formula  symmetry  case  theory  remark  result
surface reaction MoCl5_ads → MoCl4_ads + Cl_ads on Mo(321) with 7.2 × 10¹⁴ cm⁻² of preadsorbed Cl  -  lateral cell area: 1.11 nm²  r2SCAN+rVV10//rev-vdW-DF2  the same calculation in rev-vdW-DF2 missed its lab check on clean surfaces' barriers; the barrier may be too high, as the path starts above the reactants' lowest state; the layer rearranges into a higher form than its reference, and a lower one may exist; any barrier to entering the layer is left out; no saddle was found on the path  maximum energy along the proposed reaction path, relative to the gas-phase reactant -3.01 eV
HZO  Pc  Al-Ta pair (AlZr–TaHf), polar orthorhombic phase, Hf and Zr in alternate (001) planes, charge +1, spin 1/2, about C1 symmetry, nucleus: Zr with 7 O at 2.04 to 2.30 Å, 3.67 Å from the atom with the most spin  HSE  not checked against measurements; a lower, rearranged state exists; the sign means little, as η is near 1  ⁹¹Zr quadrupole coupling constant CQ -19.4 MHz; electric field gradient asymmetry parameter 0.92
PdSi  Pnma  interstitial C  GGA-PBEsol  not checked against measurements; a lower pair with a displaced host atom isn't counted  formation energy above that of the most favorable C site, at the Pd-rich extreme where the formation energy of a native defect falls to zero 0.05 eV
non-crystalline In-Zn oxide of metal composition In:Zn = 2:1  -  In atom (bonded to 5 O at 2.12 to 2.18 Å), defect-free, melt-quenched sample 7  HSE06 on r2SCAN geometries  such values missed their lab check, which had only other elements; a learned potential made the glass  ¹¹⁵In quadrupolar coupling constant C_Q 305 MHz
anatase TiO2(001) without adsorbates  -  etch step Cl2(g) → Cl (on 1 O and 1 Ti) + Cl (on 1 Ti), with the surface's Ti-O parted (Cl2 breaking its Cl-Cl bond), A = 1.28 nm² per surface cell  ωB97M-V//r2SCAN+rVV10  not checked against measurements; a higher saddle may lie on the way; a lower path may exist; the saddle covers only a later part of the step; the saddle covers only part of the step; the surface is metastable, as it has a lower form  backward reaction barrier 0.64 eV
non-crystalline In-Zn oxide of metal composition In:Zn = 1:2  -  O atom (bonded to 4 In; 3.01 Å from the defect) at an O vacancy holding two H (charge 0; as two H on metals; the missing O was bonded to 2 In and 2 Zn; nearest metals Zn at 1.9 Å, In at 2.4 Å, Zn at 2.6 Å, In at 2.8 Å and Zn at 3.0 Å)  r²SCAN  not checked against measurements; a learned potential made the glass; with the core hole its sign may differ  ΔEB(O 1s, initial state) with respect to the pristine-film O average 0.28 eV; ΔEB(O 1s, initial state) with respect to the same site in the defect-free cell 0.19 eV
SiC  F-43m  Cr on Si's site at the Si core of the 90° Shockley partial, Burgers vector 1/6⟨112⟩, line along ⟨110⟩, glide plane (111), core structure: glide set, with the double-period reconstruction, one defect per 12.3 Å of line  HSE06 on r2SCAN geometries  the same calculation in r2SCAN missed its lab check in Si  binding energy to the dislocation (positive = attractive) at a Fermi level 0.64 eV above the VBM 1.66 eV; binding energy to the dislocation (positive = attractive) at a Fermi level 2.23 eV above the VBM 1.15 eV
α-cristobalite SiO2(101) with 4.9 single silanols per nm²  -  etch step (*CH2)SiF(CH3)2 + HCl(g) → *CH3 + SiClF(CH3)2(g) (HCl breaking the last Si-C back bond), 1.63 nm² cell  HSE06-D3(BJ)//r2SCAN+rVV10 with a ωB97M-V cluster correction  r2SCAN+rVV10 missed its lab check on barriers  activation energy Ea with respect to the adsorbed reactant state 1.94 eV; transition state energy ETS referenced to the free reactants 1.54 eV; Ea,rev (from adsorbed products) 2.58 eV
a Ge dangling bond (backed by two Ge and one O) with B in place of the Ge near the interface of GeO2 on Ge(001)  -  0.8 Å into the Ge from interface 1  HSE  one site in one model; shallow levels aren't counted  stable charge state throughout the Ge band gap 0.00 e
2×1-reconstructed Si(100) slab with both atoms of every dimer singly H-terminated  -  Ni atom (in C5H5Ni; bonded to 5 C, and to 3 Si of the surface) of the adsorbed product of the step Si-H* + NiCp2 → Si-Ni(C5H5)* + CpH, θ = 0.85 nm⁻²  HSE06 ΔSCF on r2SCAN+rVV10 geometries  not checked against measurements; the product may have lower forms; less sure for a transition metal in a compound  Ni 2p3/2 core-level shift with respect to Ni bound to 4 C atoms in gaseous Ni(CO)4 -3.51 eV
bare β-Ga2O3(010)  -  ordered monolayer of the amine C12H27N (R-NH2 → RNH2*, R = dodecyl)  rev-vdW-DF2  this kind of calculation missed its lab check; at one density or more, includes a rearrangement of the surface  molecular areal density of lowest energy per molecule (candidates 1.46, 2.91 and 4.37) 1.46 molecules/nm²
the reaction Al(C2H5)3Cl* + Cu* → Al(C2H5)2Cl* + Cu(C2H5)* on Al/Cu-terminated η2-CuAl(001) (axes b < c < a)  -  -  r2SCAN+rVV10//rev-vdW-DF2  this method puts whole depositions too far uphill  surface reaction energy ΔE, each adsorbate in its own cell -1.06 eV
Al4Sb3As  P-43m  P atom occupying an Al lattice site (PAl), ordered alloy, chemical potentials referenced to the elemental phases  r2SCAN+rVV10 with HSE06 band edges  not checked against measurements  ΔHf (EF = E_VBM + Eg/2) 2.19 eV; favoured charge state with the Fermi energy at the middle of the band gap 0.00 e
Al2SiO5/GaN(0001) interface with a nearby nitrogen vacancy  -  d = 6.2 Å from interface 2 into GaN, (000-1) N-face of GaN abutting Al2SiO5, NN: 4 Ga  TASK  one site in one model; the same calculation in HSE06 missed its lab check  effective Hubbard correlation energy U of the defect at charge +2 -0.22 eV; effective Hubbard correlation energy U of the defect at charge +1 2.76 eV; effective Hubbard correlation energy U of the defect at charge 0 0.06 eV
In-Ga-Zn oxide (amorphous, 3:2:1 metal atomic ratio)  -  In atom (bonded to 5 O; 2.69 Å from the defect) at an O vacancy (charge +2; the missing O was bonded to 4 In; nearest metals In at 2.3 Å, In at 2.4 Å, In at 2.6 Å, In at 2.7 Å and Ga at 3.3 Å)  HSE06 on r2SCAN geometries  such values missed their lab check, which had only other elements; a learned potential made the glass; the structure isn't a minimum in HSE06; the sign means little, as η is near 1  ¹¹⁵In quadrupolar coupling constant C_Q -295 MHz
hexagonal lanthanum(III) oxide  -  Hf-vacancy pair (HfLa–VO), charge +1, on the O site with 6 La at 2.73 Å, atom: O with 1 Hf at 2.04 Å and 3 La at 2.43 to 2.48 Å, 2.0 Å from the defect  PBEsol ΔSCF on r2SCAN geometries  such values missed their lab check  O 1s binding energy shift with respect to the corresponding site in the pristine bulk 0.45 eV; O 1s core-level binding energy shift relative to the average over O sites in the perfect crystal 0.57 eV
indium(III) arsenide  F-43m  relaxed [100] tensile loading at a fixed hydrostatic pressure of −2 GPa, stress and strain measured from equilibrium at that pressure  GGA-PBEsol  -  true stress at 1% tensile strain 0.48 GPa; true stress at 2.5% tensile strain 1.21 GPa; true stress at 5% tensile strain 2.53 GPa; true stress at 7.5% tensile strain 3.89 GPa; true stress at 10% tensile strain 5.25 GPa; true stress at 12.5% tensile strain 6.60 GPa
InGaZnO4 (R3m) with As on 11.1% of the Zn sites (1.4×10²¹ cm⁻³)  -  crystal with Ga and Zn in separate layers, periodic array of neutral dopants, at the undoped r2SCAN lattice, site symmetry 1, no spin-orbit coupling  TASK on r2SCAN geometries  not checked against measurements; another form is close in energy, and other methods may prefer it  EF − EC (undoped host with the same number of electrons in jellium) 1.261 eV
SiH2I2* → SiH2I* + I* step on Si-terminated NiSi2(111) at a PF3 precoverage of 1.7 nm⁻²  -  lateral cell area: 1.15 nm²  RPBE//rev-vdW-DF2  an adsorbed state may be short-lived; only an estimate, as no saddle converged  activation energy of the reverse reaction from the separately adsorbed products 1.55 eV
gallium(III) phosphide  F-43m  recoiling Ga atom, E_PKA = 18.8 eV, single run, coordination 4 P, 144-atom box, 0 K, recoil angle ≈3° to [100] and 53° to a PKA-to-neighbor bond vector, impact parameter b = 1.8 Å for P 4.2 Å ahead  r2SCAN molecular dynamics  -  displacement of the primary knock-on atom from its lattice site at 654.04 fs 4.92 Å
Si–N bond cleavage in SiF3-NHBH2 (a cluster model of SiBN) by HF in aqueous solution  -  explicit solvation by 3 further H2O, 1 mol dm⁻³ etchant, by an associative mechanism  PBE0-D3(BJ)/SMD//B3LYP-D4  this method missed its lab check; ωB97M-V's Si-N barriers are far below those from measured etch rates  Gibbs free energy of activation ΔG‡ at 25 °C for the greatest climb from the reactants or any previously reached minimum 42.7 kJ/mol; log10 of the reaction rate per bond in 1/s from the Eyring equation at 25 °C with 1 M etchant 5.3
In-Ga-Zn oxide (amorphous, 3:1:1 metal atomic ratio)  -  O atom (bonded to 2 In and 1 Ga; 2.66 Å from the defect) at interstitial H (charge -1; as H on metal; nearest metals In at 1.7 Å, Ga at 2.4 Å, Ga at 2.9 Å, In at 2.9 Å and In at 3.2 Å)  r²SCAN  not checked against measurements; a learned potential made the glass; usually not the lowest form at this charge; without the cell's charged background, about 0.2 eV higher per unit of positive charge; with the core hole its sign may differ  ΔEB(O 1s, initial state) with respect to the pristine-film O average -0.28 eV; ΔEB(O 1s, initial state) with respect to the same site in the defect-free cell -0.05 eV
inward diffusion of F at the Al-terminated NiAl(100) surface  -  the most weakly bound atom of an adsorbed layer of 4.5 F atoms/nm² (3 per cell), with the others left on the surface, from its most stable site on the surface to that up to 2.15 Å deep  rev-vdW-DF2 + harmonic transition-state theory  not checked against measurements; metastable, as a structure with another adatom moved lies lower; the saddle leads to a state with another adatom moved  decimal logarithm of the rate constant k in reciprocal seconds at 200 °C -32.9; decimal logarithm of the rate constant k in reciprocal seconds at 300 °C -24.9; decimal logarithm of the rate constant k in reciprocal seconds at 400 °C -19.3
isolated Sb adatom at the A-type step (square microfacet) of Au(111)  -  -  r2SCAN+rVV10  this method missed its lab check on barriers  terrace migration energy for hopping, upper terrace 0.168 eV; hopping activation energy along the base of the step 0.600 eV; step-descent barrier by hopping, from the upper step edge 0.498 eV; Ehrlich–Schwoebel barrier for hopping (step-descent saddle energy minus terrace saddle energy) 0.097 eV; Eex for descent of the step (from the upper edge) 0.141 eV; ΔEES for the exchange mechanism, ETS(descent) − ETS(terrace) -0.260 eV